Calculations on the (10-11) surface of FePt3 (space group P63/mmc) (9.7 Å film) with TASK yield a magnetic moment of 1.18 μ_B/atom.

With DFT-HSE06, we obtain for In substituting for Hg (site 1 of 2) in Hg2Zn4S5Se (space group P3m1) (1 in 6) a computed electronic gap between occupied and empty levels of 0.000 eV.

Calculations on Bi substituting for Ru in B2 VRu (space group Pm-3m) (1 in 16) with optB88-vdW yield an electronic DOS in a window of about ±0.4 eV centered on the Fermi energy of 1.551 states/eV per atom.

Calculations on the (001) surface plane of Cd2 Hg1 (space group I4/mmm, no. 139) (film thickness 4.3 Å) with DFT-PBEsol yield a specific surface energy of 0.74 J/m2.

Calculations on Al2 N1 P1 Ti6 (space group C2/m, no. 12) with DFT-PBEsol yield a mean atomic volume of 15.0 Å3/atom.

With r2SCAN+D3(BJ), we obtain for a 2D sheet of Ga1 In2 Se2 Te1 (space group Cm, no. 8) (1L) (remark: doubtful) an IP of 5.73 eV.

Calculations on the (110) surface plane of Br1 F3 Pd1 Rb2 (space group Amm2, no. 38) (film thickness 7.2 Å) with vdW-DF-C09 (remark: doubtful: the cells may differ in a second way, such as a distortion that only some of them made, so their differences needn't come from the stated change) yield an E_vac − E_CBM of 3.37 eV.

Calculations on Al4 La3 (space group Immm, no. 71) with DFT-r2SCAN yield a compression modulus of 50 GPa.

Calculations on Mo7WN8 (space group C2/m) with DFT-HSE06 yield a computed energy gap of 0.00 eV.

With HISS, we obtain for the (100) surface plane of Ga1 In2 P1 Sb2 (space group I-4m2, no. 119) (film thickness 10.9 Å) an E_vac − E_CBM of 3.86 eV.

With BEEF-vdW, we obtain for Ga1 In1 Te3 (space group Cmc2₁, no. 36) (remark: doubtful) a k (193 nm) of 2.044.

With DFT-r2SCAN, we obtain for Coᵢ[0] in C4 Co1 Hg1 N4 S4 (space group C2, no. 5) (28-atom supercell) a total spin moment per cell of 7 μB and a largest local magnetic moment (spin contribution) of 2.487 μB.

Calculations on the (11-20) surface plane of Cd1 Hg1 Te3 Zn1 (space group P3m1, no. 156) (film thickness 6.7 Å) with DFT-r2SCAN yield an IP of 5.37 eV.

Calculations on Au1 Cu2 La1 (space group R3m, no. 160) with DFT-HSE06 yield an electronic DOS in a window of about ±0.2 eV centered on the Fermi energy of 0.524 states/eV per atom and a Fermi-surface average of vF of 5.164 10⁵ m/s.

With HISS, we obtain for a neutral As-on-Sb antisite in In7As5Sb2 (space group I-4m2) (28-atom cell) a computed largest gap near EF of 0.375 eV and a computed electronic gap between occupied and empty levels of 0.375 eV.

With r2SCAN+D3(BJ)-ATM, we obtain for a sheet of SbSeCl (space group C2/m) (1 layer) an energy of cleavage of 0.22 J/m2.

Calculations on Hᵢ[0] in Br4 Fe1 Mn1 (space group R-3m, no. 166) (vs. pure elements, 24 atoms/cell) with rVV10 (remark: doubtful: the cell, or its vacuum, may be too small for this result) yield a defect formation energy of 0.94 eV.

Calculations on Ge substituting for Sn in Pb2SnBr6 (space group R-3m) (1 in 4) with DFT-HSE06 yield a computed largest gap near EF of 2.897 eV and a computed electronic gap between occupied and empty levels of 2.897 eV.

Calculations on Ta substituting for Hf in MgHfZrPd (space group P4mm) (1 in 8) with BEEF-vdW yield an electronic DOS in a window of about ±0.4 eV centered on the Fermi energy of 0.624 states/eV per atom.

Calculations on a neutral Cu interstitial in GaAlSb2 (space group R3m) (32-atom cell, from the pure elements) with MS0 (remark: doubtful: it includes the strain energy of another functional's geometry) yield a defect formation energy of 1.70 eV.

With PET-OMat-S (machine-learned potential), we obtain for Ga substituting for W in NbW2MoS8 (space group Imm2) (1 in 4) (remark: doubtful: it includes the strain energy of another functional's geometry) an energy of substitution of 3.86 eV.

With DFT-r2SCAN, we obtain for Sb6Te3Se (space group Pm) a mean atomic volume of 31.4 Å3/atom.

Calculations on Mg_Au[0] in Ag1 Au1 Ba1 Mg1 (space group R3m, no. 160) (32-atom supercell) with DFT-PBEsol yield an electronic DOS in a window of about ±0.4 eV centered on the Fermi energy of 0.500 states/eV per atom.

Calculations on Ru3Co2Ni (space group P3m1) with DFT-PBEsol yield a compression modulus of 276 GPa.